DFT results

Q: What does r2SCAN meta-GGA give for NbCuGa2 [P4/mmm, no. 123]?
A: The resistivity times mean free path along worst axis is 17.3 ×10⁻¹⁶ Ω m².

Q: What does r2SCAN meta-GGA give for SrPt2AlSi [P4/nmm, no. 129]?
A: The resistivity times mean free path along worst axis is 20.3 ×10⁻¹⁶ Ω m².